Zn4AuCu [P4/mmm, no. 123] by PET-MAD-S 1.6 (machine-learned potential) → incompressibility 103 GPa
Cu2HgSiS4 [Pc, no. 7] by PET-OMat-S (machine-learned potential) → incompressibility 69 GPa
Ti3Te4 [R-3m, no. 166] by rVV10 → incompressibility 35 GPa
Ag2ZnPbTe4 [I-42m, no. 121] by PET-MAD-S 1.6 (machine-learned potential) → incompressibility 42 GPa
W3VGeSi7 [P4mm, no. 99] by PET-MAD-S 1.6 (machine-learned potential) → incompressibility 193 GPa
TaSnSe2 [P-6m2, no. 187] by PET-MAD-S 1.6 (machine-learned potential) → incompressibility 56 GPa
NaGeCl3 [R3c, no. 161] by GGA-PBEsol → incompressibility 8 GPa
Sr2NiO2F2 [I4/mmm, no. 139] by GGA-PBEsol → incompressibility 102 GPa